Fr2TiH6 in P-3m1 by PBEsol -> bulk elastic modulus 14 GPa